Simulation summary

LAK on r2SCAN geometries predicts that a Zn atom (bonded to 3 O at 1.86 to 1.99 Å) in amorphous ternary oxide containing gallium and zinc in a mole ratio of 1 to 1 (defect-free, quenched sample 5) (remark: such values missed their lab check; a learned potential made the glass) has a quadrupole coupling C_Q of ⁶⁷Zn of 41.1 MHz. LAK on r2SCAN geometries gives a Zn atom (bonded to 4 O; to 3 O without the defect; 3.40 Å from the defect) at interstitial H (charge -1; as H on metal; nearest metals Zn at 1.7 Å, Zn at 1.7 Å, Zn at 1.7 Å, Zn at 3.3 Å and Zn at 3.4 Å) in amorphous ternary oxide containing indium and zinc in a mole ratio of 1 to 5 (remark: such values missed their lab check; a learned potential made the glass; usually not the lowest form at this charge; the sign means little, as η is near 1) a quadrupole coupling C_Q of ⁶⁷Zn of -12.7 MHz. HSE06 on r2SCAN geometries gives a Zn atom (bonded to 4 O; 3.70 Å from the defect) at an O vacancy (charge +2; the missing O was bonded to 2 Ga and 1 Zn; nearest metals Ga at 2.0 Å, Ga at 2.4 Å, Zn at 2.9 Å, Ga at 3.0 Å and Zn at 3.7 Å) in amorphous ternary oxide containing gallium and zinc in a mole ratio of 2 to 1 (remark: such values missed their lab check; a learned potential made the glass; includes a lasting rearrangement of the glass) a quadrupole coupling C_Q of ⁶⁷Zn of 23.9 MHz. r2SCAN with semicore states predicts that a Zn atom (bonded to 4 O at 1.95 to 2.04 Å) in amorphous ternary oxide containing indium and zinc in a mole ratio of 1 to 3 (defect-free, quenched sample 7) (remark: such values missed their lab check; a learned potential made the glass) has a quadrupole coupling C_Q of ⁶⁷Zn of 18.7 MHz. DFT-r2SCAN gives a Zn atom (with a share of the trapped electrons; neighbours O at 1.91, 2.01 and 2.07 Å; nearest metal In at 2.54 Å; 3.07 Å from the defect) at interstitial H (charge -1; as a hydroxyl; nearest metals Zn at 2.3 Å, Zn at 2.4 Å, Zn at 2.5 Å, Zn at 2.6 Å and In at 2.8 Å) in amorphous phase of In-Ga-Zn-O with 2:1:3 cation stoichiometry (remark: such values missed their lab check; a learned potential made the glass; metals trap two of the electrons, and in HSE06 such forms are almost never as stable as charge +1; includes a lasting rearrangement of the glass) a quadrupole coupling C_Q of ⁶⁷Zn of -21.4 MHz and a field-gradient asymmetry η of 0.18. HSE06 on r2SCAN geometries gives a Zn atom (bonded to 4 O; 2.81 Å from the defect) at an O vacancy holding two H (charge 0; as two H on metals; the missing O was bonded to 3 Ga; nearest metals Ga at 1.7 Å, Ga at 1.9 Å, Ga at 2.1 Å, Zn at 2.9 Å and Ga at 3.0 Å) in amorphous Ga-Zn oxide (Ga:Zn = 5:1) (remark: such values missed their lab check; a learned potential made the glass) a quadrupole coupling C_Q of ⁶⁷Zn of -18.3 MHz. HSE06 on r2SCAN geometries predicts that a Zn atom (bonded to 4 O; 3.20 Å from the defect) at interstitial H (charge +1; as a hydroxyl; nearest metals Zn at 2.5 Å, In at 2.6 Å, In at 2.7 Å, In at 3.1 Å and Zn at 3.1 Å) in amorphous ternary oxide containing indium and zinc in a mole ratio of 2 to 1 (remark: such values missed their lab check; a learned potential made the glass; includes a lasting rearrangement of the glass) has a quadrupole coupling C_Q of ⁶⁷Zn of -23.5 MHz. HSE06 on r2SCAN geometries gives a Zn atom (neighbours O at 1.94, 1.94, 2.06, 2.14 and 2.35 Å; nearest metal Zn at 2.95 Å; 2.51 Å from the defect) at interstitial H (charge +1; as a hydroxyl; nearest metals Zn at 2.4 Å, Zn at 2.4 Å, Zn at 2.5 Å, Zn at 2.6 Å and Zn at 2.8 Å) in amorphous ternary oxide containing gallium and zinc in a mole ratio of 1 to 5 (remark: such values missed their lab check; a learned potential made the glass; includes a lasting rearrangement of the glass) a quadrupole coupling C_Q of ⁶⁷Zn of -26.1 MHz and a field-gradient asymmetry η of 0.19.